{"compound": "Ge dangling bond (backed by three Si) with added Cl near the interface of SiO2 on relaxed Si0.75Ge0.25(001)", "system": "located in Si₀.₇₅Ge₀.₂₅, interface 2 at a distance of 0.6 Å", "method": "HSE06", "remark": "one site in one model", "M_tot (spin) for charge state 0 [Bohr magnetons]": 0.00, "d_min of the Cl atom (bond to Ge, q = 0) [Å]": 2.169, "Q(Cl) from IAO analysis, charge state 0 [e]": -0.28}
{"compound": "hydrogen at an interstitial site near the junction of monoclinic-phase ZrO₂(001) and amorphous SiO₂", "system": "on the a-SiO₂ side, 6.8 Å from interface 2, bonds: 1 O at charge +1, 1 Si at charge -1", "method": "HSE06", "remark": "one site in one model", "M_tot (spin) for charge state -1 [Bohr magnetons]": 0.00, "d_min of the H atom (bond to Si, q = -1) [Å]": 1.494, "Q(H) from IAO analysis, charge state -1 [e]": -0.23}
{"compound": "O interstitial near the Ge(001) interface with Al₂O₃", "system": "0.5 Å into the Ge from interface 2, the lower (001) face of Ge against Al2O3, bonded to 3 Ge at charge 0, bonded to 1 Al + 2 Ge at charge -2", "method": "HSE06", "remark": "one site in one model; the defect moves or rebonds away from this site; its depth differs with its charge", "M_tot (spin) for charge state -2 [Bohr magnetons]": 0.00, "d_min of the O atom (bond to Ge, q = -2) [Å]": 1.772, "Q(O) from IAO analysis, charge state -2 [e]": -0.79}
{"compound": "P on Si's site with added H near the interface of nitrided SiO2 on the polar faces of 4H-SiC", "system": "3.3 Å into 4H-SiC from interface 1, Si face (0001) of 4H-SiC against nitrided SiO₂", "method": "HSE06", "remark": "one site in one model; the passivant doesn't stay bonded at the defect; its depth differs with its charge", "M_tot (spin) for charge state +2 [Bohr magnetons]": 0.00}
{"compound": "N vacancy with added H near the interface of h-BN on monolayer MoS₂", "system": "1.8 Å into the h-BN from interface 1", "method": "HSE06+D3(BJ)", "remark": "one site in one model", "M_tot (spin) for charge state +2 [Bohr magnetons]": 0.00, "d_min of the H atom (bond to B, q = +2) [Å]": 1.419, "Q(H) from IAO analysis, charge state +2 [e]": 0.00}
{"compound": "a Ga vacancy near the interface of pseudomorphic Al0.25Ga0.75N on GaN(0001)", "system": "4.2 Å into the GaN from interface 2, the N face, (000-1), of GaN against Al0.25Ga0.75N, at a site bonded to 4 N", "method": "HSE06", "remark": "one site in one model", "M_tot (spin) for charge state -1 [Bohr magnetons]": 2, "shortest N-N distance across the vacancy in charge state -1 [Å]": 3.42, "maximum Hirshfeld spin moment on a single atom (N), charge state -1 [Bohr magnetons]": 0.74}
{"compound": "Si dangling bond (backed by two O and one Si) with added S near the interface of SiO2 on Si(001) (model 2)", "system": "0.9 Å into the a-SiO₂ from interface 1", "method": "HSE06", "remark": "one site in one model; the passivant also bonds to other atoms; its rebonding leaves an atom further out short of a bond", "M_tot (spin) for charge state 0 [Bohr magnetons]": 1, "d_min of the S atom (bond to Si, q = 0) [Å]": 2.123, "Q(S) from IAO analysis, charge state 0 [e]": -0.47, "maximum Hirshfeld spin moment on a single atom (Si), charge state 0 [Bohr magnetons]": 0.42}
{"compound": "Fe on Zr's site in free-standing monolayer 1T-ZrS2", "method": "HSE06", "remark": "such sites, shapes and spins missed their lab check", "net spin polarization N_↑ − N_↓ in the -2 charge state [Bohr magnetons]": 4, "d_min(Fe–S) in charge state -2 [Å]": 2.54, "Bader charge of the Fe atom in charge state -2 [e]": 1.19}
{"compound": "Si vacancy with added 3 H near the interface of HfO2/SiO2 on Si(001)", "system": "in the silicon, 3.0 Å away from interface 1 with SiO₂, top (001) face", "method": "HSE06", "remark": "one site in one model", "M_tot (spin) for charge state -1 [Bohr magnetons]": 0.00}
{"compound": "interface-adjacent O interstitial in the HfO₂/GaN(0001) heterostructure", "system": "5.4 Å into the GaN from interface 2, the N face, (000-1), of GaN against HfO2, bonded to 4 Ga at charge +2, bonded to 2 Ga + 1 N at charge 0", "method": "HSE06", "remark": "one site in one model; the defect moves or rebonds away from this site", "M_tot (spin) for charge state +1 [Bohr magnetons]": 1, "d_min of the O atom (bond to Ga, q = +1) [Å]": 2.006, "Q(O) from IAO analysis, charge state +1 [e]": -0.70, "maximum Hirshfeld spin moment on a single atom (N), charge state +1 [Bohr magnetons]": 0.39}
{"compound": "V_Si near the interface of Al₂O₃ on the 4H polytype of SiC, (0001) face", "system": "Al₂O₃ on Si-face 4H-SiC(0001), interface 1, 3.3 Å deep in the 4H-SiC, site with 4 C neighbours", "method": "HSE06", "remark": "one site in one model; the defect moves or rebonds away from this site", "M_tot (spin) for charge state 0 [Bohr magnetons]": 2, "shortest C-C distance across the vacancy in charge state 0 [Å]": 1.56, "maximum Hirshfeld spin moment on a single atom (C), charge state 0 [Bohr magnetons]": 0.48}
{"compound": "interface-adjacent O interstitial in the Al₂O₃/GaN(0001) heterostructure", "system": "2.2 Å into the GaN from interface 1, the Ga face, (0001), of GaN against Al2O3, bonded to 4 Ga at charge +2, bonded to 3 Ga at charge -2", "method": "HSE06", "remark": "one site in one model", "M_tot (spin) for charge state -2 [Bohr magnetons]": 0.00, "d_min of the O atom (bond to Ga, q = -2) [Å]": 1.875, "Q(O) from IAO analysis, charge state -2 [e]": -0.84}
{"compound": "Al vacancy near the interface of Al₀.₅Ga₀.₅N strained in-plane to the GaN(0001) lattice", "system": "4.1 Å from interface 1 toward the Al₀.₅Ga₀.₅N interior, Ga-face ((0001)) GaN abutting Al₀.₅Ga₀.₅N, 4 N neighbour shell", "method": "HSE06", "remark": "one site in one model; the defect moves or rebonds away from this site", "M_tot (spin) for charge state +4 [Bohr magnetons]": 1, "shortest N-N distance across the vacancy in charge state +4 [Å]": 1.26, "maximum Hirshfeld spin moment on a single atom (N), charge state +4 [Bohr magnetons]": 0.75}
{"compound": "interstitial H near the interface of orthorhombic HfO2(100) on amorphous SiO2", "system": "1.8 Å into the amorphous SiO2 from interface 1, bonded to 1 O at charge +1, bonded to 1 Si at charge -1", "method": "HSE06", "remark": "one site in one model", "M_tot (spin) for charge state -1 [Bohr magnetons]": 0.00, "d_min of the H atom (bond to Si, q = -1) [Å]": 1.469, "Q(H) from IAO analysis, charge state -1 [e]": -0.17}
{"compound": "O vacancy near the amorphous Al₂O₃/β-Ga₂O₃(2̄01) interface", "system": "a-Al₂O₃ side, 5.0 Å from interface 1, site with 3 Al nearest neighbors", "method": "HSE06", "remark": "one site in one model", "M_tot (spin) for charge state +2 [Bohr magnetons]": 0.00, "shortest Al-Al distance across the vacancy in charge state +2 [Å]": 2.93}
{"compound": "interstitial H near the interface of pseudomorphic Si on Si0.75Ge0.25(001)", "system": "4.1 Å into Si₀.₇₅Ge₀.₂₅ from interface 1, Si coordination 2 (charge +1) and 1 (charge -1)", "method": "HSE06", "remark": "one site in one model", "M_tot (spin) for charge state 0 [Bohr magnetons]": 1, "d_min of the H atom (bond to Si, q = 0) [Å]": 1.636, "Q(H) from IAO analysis, charge state 0 [e]": -0.11, "maximum Hirshfeld spin moment on a single atom (Si), charge state 0 [Bohr magnetons]": 0.19}
{"compound": "near-interface O_N in the SiO₂/Si₃N₄ system", "system": "a-Si₃N₄ side, 0.5 Å from interface 2, site with 3 Si nearest neighbors", "method": "HSE06", "remark": "one site in one model", "M_tot (spin) for charge state 0 [Bohr magnetons]": 1, "d_min of the O atom (bond to Si, q = 0) [Å]": 1.626, "Q(O) from IAO analysis, charge state 0 [e]": -0.90, "maximum Hirshfeld spin moment on a single atom (Si), charge state 0 [Bohr magnetons]": 0.45}
{"compound": "one Cl atom on freestanding h-BN monolayer with a Stone–Thrower–Wales defect", "system": "defect relaxes to a structure with nonequivalent sides, one referred to as upper, at the TS for threading through", "method": "RPBE-D3(0) on r2SCAN+rVV10 geometries", "remark": "bonds of the sheet break open; new bonds form within the sheet; the guest pulls one of the sheet's atoms from its place; the atom heals the defect", "net magnetic moment [Bohr magnetons]": 1}
{"compound": "interface-adjacent O interstitial in the Al₂O₃/Al₀.₂₅Ga₀.₇₅N(0001) heterostructure", "system": "3.8 Å into amorphous Al₂O₃ from interface 1 (Ga face, (0001), of Al₀.₂₅Ga₀.₇₅N against Al₂O₃), bonded to 2 Al + 1 O at charge 0 and to 3 Al at charge -2", "method": "HSE06", "remark": "one site in one model", "M_tot (spin) for charge state -2 [Bohr magnetons]": 0.00, "d_min of the O atom (bond to Al, q = -2) [Å]": 1.700, "Q(O) from IAO analysis, charge state -2 [e]": -0.95}
{"compound": "an In vacancy near the interface of pseudomorphic In0.5Ga0.5As on InP(001)", "system": "6.7 Å into the InP from interface 1, at a site bonded to 4 P", "method": "HSE06", "remark": "one site in one model", "M_tot (spin) for charge state -2 [Bohr magnetons]": 1, "shortest P-P distance across the vacancy in charge state -2 [Å]": 3.67, "maximum Hirshfeld spin moment on a single atom (P), charge state -2 [Bohr magnetons]": 0.65}
{"compound": "(V_As + 2F) defect near the Al₂O₃/In₀.₅Ga₀.₅As(001) interface with cation termination of the In₀.₅Ga₀.₅As", "system": "2.0 Å beneath interface 1 in In₀.₅Ga₀.₅As, upper cation-terminated (001) In₀.₅Ga₀.₅As–Al₂O₃ interface", "method": "HSE06", "remark": "one site in one model", "M_tot (spin) for charge state -1 [Bohr magnetons]": 0.00}
{"compound": "one Ar atom on free-standing graphene with a four-atom hole (one C and its three neighbours)", "system": "permeation TS", "method": "RPBE-D3(0) on r2SCAN+rVV10 geometries", "net magnetic moment [Bohr magnetons]": 1.89}
{"compound": "Ge vacancy near the interface of pseudomorphic Si₀.₅Ge₀.₅ on Si(001)", "system": "7.7 angstroms inside the Si₀.₅Ge₀.₅ from interface 1, at a site with 3 Ge and 1 Si bonds", "method": "HSE06", "remark": "one site in one model", "M_tot (spin) for charge state -1 [Bohr magnetons]": 1, "shortest Ge-Ge distance across the vacancy in charge state -1 [Å]": 2.78, "maximum Hirshfeld spin moment on a single atom (Si), charge state -1 [Bohr magnetons]": 0.29}
{"compound": "O vacancy decorated with 2 H atoms near the amorphous La₂O₃/amorphous SiO₂ interface", "system": "0.5 Å into the a-La₂O₃ from interface 1", "method": "HSE06", "remark": "one site in one model", "M_tot (spin) for charge state +1 [Bohr magnetons]": 1, "maximum Hirshfeld spin moment on a single atom (La), charge state +1 [Bohr magnetons]": 0.37}